Q: What does r2SCAN give for SnPt2Y (space group P63/mmc, #194)?
A: The D_calc is 12.30 g/cm3 and the total DOS at the Fermi energy is 0.442 per eV per atom.

Task: estimate the r2SCAN with independent particles and r2SCAN's gap result for Li2NaAs (space group P63/mmc, #194).
Answer: independent-particle electronic dielectric constant 7.21 and polarization anisotropy of the absorption onset 0.30 eV

Q: What does r2SCAN give for Ta3Pb2CsO10 (space group Amm2, #38)?
A: The net magnetic moment μ is 0.00 μ_B/atom.

Task: estimate the r2SCAN result for Be2NiCo (space group Fm-3m, #225).
Answer: cell volume per atom 8.5 Å³/atom

Q: What does r2SCAN give for TiGe2O6 (space group C2, #5) (remark: without LO-TO splitting)?
A: The top zone-centre optical mode is 966 1/cm.

Q: What does r2SCAN+rVV10 give for AuHg2SbF6 (space group P-31m, #162)?
A: The enthalpy of formation is -1.80 eV/atom.

Q: What does HSE06 give for BiAg2HoTe4 (space group Pm, #6) (remark: 4f levels left out)?
A: The computed band gap is 1.37 eV.

Q: What does PBEsol, Reuss's bound at 300 K give for NaHgBi (space group P63mc)?
A: The PBEsol Reuss bulk modulus K_R at room temperature is 32 GPa.